We ran RPBE on O_i at the asymmetric Σ27 GB of fcc Cu, (1 -4 1)/(-11 -4 5), θ = 35.4° (stability rank 3 (of 91 sites, from the most stable down) by ML interatomic potential, 1.23 solute atoms per nm² of area) (remark: not checked against measurements) and found that its segregation energy vs. lowest-energy bulk site in Cu (E_seg < 0: bound) is -1.25 eV.